First-principles data

Q: What does PBEsol give for TaSi₃C₄ (space group Amm2) (pressure: 6 GPa)?
A: The density of states within about 0.2 eV of the Fermi level is 0.264 states/eV per atom.

Task: estimate the PBEsol result for Rh₄CoAl₅ (space group P4/mmm).
Answer: lowest optical phonon at the zone centre (negative if imaginary) 82.30 cm⁻¹

Q: What does MACE-MPA-0 (machine-learned potential) give for In₃PbBi (space group P2₁/m) (remark: doubtful)?
A: The volume is 29.5 Å³/atom.

Q: What does MACE-MPA-0 (machine-learned potential) give for BaZnGe2O6 (space group R-3)?
A: The elastic constant C44 is 16.87 GPa, the Poisson's ratio (Hill average) is 0.330, the longitudinal speed of sound in a polycrystal is 5.500 km/s, the transverse speed of sound in a polycrystal is 2.772 km/s and the elastic Debye temperature is 377.8 K.

Q: What does CHGNet 0.3.0 (machine-learned potential) give for NaAgTa₂N₄ (space group P1) (pressure: 2 GPa)?
A: The volume is 15.4 Å³/atom.

Task: estimate the vdW-DF-C09 result for Sr₂CPNIBr (space group Pm) (remark: doubtful: it includes the strain energy of another functional's geometry).
Answer: formation energy -1.40 eV/atom

Q: What does PBEsol give for Ca2Ni6SnC (space group R-3m)?
A: The volume is 14.7 Å³/atom.

Task: estimate the rev-vdW-DF2 result for C₁₁H₈BrN₃O (space group P1̄) (pressure: 1 GPa) (remark: doubtful).
Answer: electron effective mass 2.84 m_e

Q: What does PBEsol give for MnGe₄Te₅ (space group I4) (remark: not the ground state)?
A: The shear modulus (Hill average) is 32.91 GPa, the Young's modulus (Hill average) is 81.06 GPa, the elastic constant C11 is 137.1 GPa, the elastic constant C12 is 25.83 GPa, the elastic constant C13 is 2.60 GPa and the elastic constant C33 is 120.5 GPa.

Task: estimate the PET-OMAD-S (machine-learned potential) result for PbN3Cl (space group P21/m).
Answer: shear modulus (Hill average) 17.66 GPa, Young's modulus (Hill average) 46.65 GPa, Poisson's ratio (Hill average) 0.321, longitudinal speed of sound in a polycrystal 3.443 km/s, transverse speed of sound in a polycrystal 1.768 km/s and elastic Debye temperature 230.4 K

Task: estimate the SevenNet-0+D3(BJ) (machine-learned potential) result for AgHg₂GaS₂Se₂ (space group Cm).
Answer: volume 25.1 Å³/atom

Task: estimate the SCAN+rVV10 result for TlNiInF₆ (space group P312).
Answer: formation energy -2.44 eV/atom

Q: What does PBEsol give for Rb2CaMgSb2 (space group P-4m2) (on the lattice of Rb2CaMgBi2)?
A: The bulk modulus is 16 GPa.

Task: estimate the MS-B86bl result for YFe2 (space group Fd-3m) (remark: doubtful).
Answer: volume 16.2 Å³/atom

Task: estimate the r²SCAN result for Nb₄Mn₄Ni₄Zn₃Ga (space group P4̄3m).
Answer: lowest optical phonon at the zone centre (negative if imaginary) 120.2 cm⁻¹

Task: estimate the r²SCAN result for Ta₃FeCo₇Sn (space group R3m) (pressure: 3 GPa).
Answer: magnetic moment 0.86 μB/atom

Q: What does DD-r2SCANH give for LiLuCl₄ (space group I4₁/a)?
A: The theoretical smallest direct gap is 7.620 eV and the median energy of the optical transitions is 12.21 eV.

Q: What does MACE-MPA-0 (machine-learned potential) give for Mg₄Sc₅Ni (space group P4/mmm) (-1% strain applied along the [001] axis)?
A: The energy relative to the unstrained cell is 0.134 meV/atom and the uniaxial stress, positive in tension is -0.186 GPa.

Q: What does WC give for Mn₂Fe₂PtNi₃ (space group I4mm)?
A: The theoretical band gap is 0.00 eV.

Q: What does mBJ give for AlHfTaO₆ (space group P4₂nm) (cell parameters taken from AlGeTaO₆)?
A: The hole mass (harmonic mean over directions) is 1.998 m_e.

Q: What does HSE06 give for MgZn₅Se₂Te₄ (space group P3m1) (+2.25% strain applied along the [11̄00] axis)?
A: The theoretical smallest direct gap is 1.597 eV, the energy relative to the unstrained cell is 2.459 meV/atom and the uniaxial stress, positive in tension is 1.337 GPa.

Task: estimate the LDA result for HfIrNiSi₂ (space group Cccm) (cell parameters taken from HfCoNiSi₂).
Answer: density of states within about 0.2 eV of the Fermi level 0.354 states/eV per atom

Task: estimate the PBEsol result for Cs₄RbKBi₂ (space group P6̄m2).
Answer: volume 52.2 Å³/atom

Task: estimate the PBEsol result for FeRh₄CuGa₂ (space group P4/mmm).
Answer: theoretical band gap 0.00 eV